DFT results

We ran r²SCAN on HSE06 geometries on the vacancy–P complex ($\mathrm{V_{C}}$–$\mathrm{P_{Si}}$) in zinc-blende CSi (3C polytype, charge 0, spin 1/2, about Cs symmetry, nucleus: Si with 3 C at 1.87 to 1.89 Å, with the most spin) (remark: the isotropic part lacks core polarization) and found that its ²⁹Si a$_{iso}$ is -330 MHz and its ²⁹Si dipolar hyperfine coupling T (A∥ = a$_{iso}$ + 2T) is -37.1 MHz.